First-principles data

We ran HSE06, on the structure from r²SCAN on Na2MnGeO4 (Pc, monoclinic) and found that its electronic dielectric constant is 2.75. We ran DFT-r2SCAN on CaPbTi2O6 (Pmc21) and found that its theoretical density is 6.14 g/cc, its energy relative to competing phases is 21 meV atom⁻¹ and its cohesive energy (E_coh) is 6.11 eV/atom. We ran DFT-r2SCAN on Zr2NiRu (Fm-3m, cubic) and found that its theoretical density is 8.38 g/cc, its energy relative to competing phases is 107 meV atom⁻¹, its cohesive energy (E_coh) is 6.06 eV/atom and its total density of states (TDOS) at EF is 0.72 per eV per atom. We ran r²SCAN+rVV10 on Cu2MgSiS4 (Pmn21) and found that its net magnetization is 0.00 μB per atom. When W2NiB2 (Immm, orthorhombic) is calculated with the bands' velocities (r²SCAN, with PBEsol's spin-orbit correction), the plasma energy ħω_p calculated with r2SCAN, including any SOC shift is 2.38 eV. We ran r²SCAN, from the optical spectrum on Ba2Cu3Sn5 (Ibam, orthorhombic) and found that its plasma frequency of the conduction electrons is 3.93 eV. We ran DFT-r2SCAN on the (0001) surface of B35 FeGe and found that its work function Φ is 5.04 eV. When Ca3ZnSi2 (Pnma) is calculated with DFT-r2SCAN, the heat of formation is -0.49 eV/atom. When Ba4SrO5 (R-3m, rhombohedral) is calculated with r²SCANh (remark: without LO-TO splitting), the highest optical phonon frequency at Γ is 421 cm⁻¹. We ran DFT-r2SCAN on Ti3Co4Cu (P4/mmm, tetragonal) (remark: the magnetic order is undecided) and found that its net magnetization is 0.20 μB per atom. We ran ensemble Monte Carlo (on r²SCAN's valleys corrected by HSE06) on AlGeSe3 (P-31m, trigonal) and found that its electron drift velocity reduction from E_peak to 2E_peak is 20 %, its maximum of the electron velocity–field curve is 1.41 10⁷ cm/s, its electric field to reach 90% of the maximum electron drift velocity is 22 kV/cm, its electron mobility parallel to the electric field (Monte Carlo) is 820 cm² V⁻¹ s⁻¹, its electron peak-velocity field is 32 kV/cm and its ensemble-averaged electron energy at a field strength of 100 kV/cm is 0.328 eV. We ran phonons alone in r²SCAN, at 300 K on Sc4As3Se (Cmmm, orthorhombic) and found that its electron MFP at room temperature (r²SCAN, incl. SOC correction if any) is 14.3 nm and its intrinsic (phonon-limited) resistivity ρe-ph at room temperature (r²SCAN plus SOC correction, if any) is 16.50 uOhm cm.